Computed values

[PBEsol+D3(BJ)] Al4N3Sb (#25), on the lattice of Al4N3As: density of electronic states g(E) within roughly 0.2 eV on either side of the Fermi level = 0.120 states/eV per atom
[r²SCAN+D3(BJ)] PSF3 (Pmn21), at 1 GPa (remark: without LO-TO splitting): maximum zone-center phonon frequency (no LO-TO splitting) = 955 cm^-1
[r²SCAN+D3(BJ)] SnCdNa2S4 (#82), +1.12% shear strain between [110] and [001]: average ε∞ = 4.151, directionally averaged long-wavelength refractive index = 2.037
[PBEsol] SnInNaF6 (#149): volume = 18.1 Å³ per atom
[r2SCAN] PdPtLa2P2 (#187), +2% biaxial strain in the (0001) plane: density of electronic states g(E) within roughly 0.2 eV on either side of the Fermi level = 0.214 states/eV per atom, E_strained − E_unstrained = 12.62 meV/atom, mean in-plane stress σ∥ (positive = tensile) = 4.506 GPa
[HSE06] CaAu5 (F-43m): formation energy from the elements = -0.41 eV/atom
[HSE06] Zn2Ge2Bi3As (#5): Voigt–Reuss–Hill shear modulus = 26.03 GPa, Hill-averaged Young's modulus = 66.06 GPa, Voigt-Reuss-Hill Poisson ratio ν_VRH = 0.269, vL (polycrystal) = 3.444 km s⁻¹, speed of sound (shear waves, polycrystal) = 1.936 km s⁻¹, elastic Debye temperature θD = 208.2 K
[PBEsol] NiAs-type NbS, -2% uniaxial strain along [1-100]: theoretical energy band gap = 0.00 eV
[LDA] CdPb2Se3 (#164): theoretical energy band gap = 0.17 eV
[PBEsol] Hg4BeSe5 (#82), -2% biaxial strain in the (001) plane: volume = 25.4 Å³ per atom
[MACE-MPA-0 (machine-learned potential)] CuCoLaCa (#38): volume = 23.1 Å³ per atom
[PBEsol] Zn2Sr2O2SeTe (#156): hole effective mass mh* harmonically averaged over directions = 0.304 m_e, Voigt–Reuss–Hill shear modulus = 27.53 GPa, Hill-averaged Young's modulus = 70.99 GPa, elastic tensor component C11 = 106.3 GPa, elastic tensor component C12 = 49.02 GPa
[r2SCAN] MgSiO3 (Ibam): hole effective mass mh* harmonically averaged over directions = 2.144 m_e, Γ-point frequency of the computational cell's topmost phonon branch = 1122 cm^-1
[GFN1-xTB (tight binding)] ordered In0.6Al0.4P (#119): volume = 24.4 Å³ per atom
[WC] HfCaNa2Te4 (#10), -2.4% biaxial strain in the (001) plane, other dimensions held (remark: doubtful: the gap is so narrow that the bands may be crossed or inverted): theoretical direct gap Eg,dir = 0.041 eV
[PBEsol] Mg2NiAg (P4/mmm) (remark: without LO-TO splitting): maximum zone-center phonon frequency (no LO-TO splitting) = 285 cm^-1